compound, symmetry, case, functional, theoretical E_gap [eV]
SrGe2 (strontium digermanide), "P-3m1, No. 164", "(11-20) surface plane, t_film = 6.2 Å", HSE06, 0.00
LaSi2NbO8, "I-4m2, No. 119", "(100) surface plane, t_film = 6.9 Å", HSE06@PBE, 4.40
In10Al2AsPSb10, "P1, No. 1", -, LDA, 0.00
PdPtSe2S2, P-1, -, PBEsol, 0.40